With r²SCAN, we obtain for O₁₂Si₃W₂ (P2₁3, no. 198) a heat of formation of -2.62 eV atom⁻¹.
With r²SCAN, we obtain for Ca₃N (R3̄c, no. 167) a magnetic moment of 0.00 μB per atom.
Calculations on C₄TaZr₃ (Pm3̄m, no. 221) with r²SCAN yield a shear modulus G of 197 GPa and an E of 471 GPa.
Calculations on O₇Rh₂Zr₂ (Fd3̄m, no. 227) with DD-r²SCANH with spin-orbit coupling yield a DD-r²SCANH direct–fundamental gap difference Eg,dir − Eg of 0.26 eV.